Computed values

crystal & system & method & remark & shortest bond from adsorbate O to surface Ta [Å] \\
\hline
CF3COOH adsorbed on bare cubic TaN(100), distorted & coverage 0.65 per nm², intact & rev-vdW-DF2 & the thin slab distorts; the surface is metastable, as it has a lower form & 2.05 \\